crystal; space group; system; method; remark; formation energy for EF in the middle of the band gap [eV]
CaBi2O4; C2/m; interstitial Ca, in the growth that favours it most; r2SCAN with HSE06 band edges; further charges may be stable; 1.31
ZrO2; Pca21; interstitial Cu, in the growth that favours it most; r2SCAN with HSE06 band edges; further charges may be stable; 3.08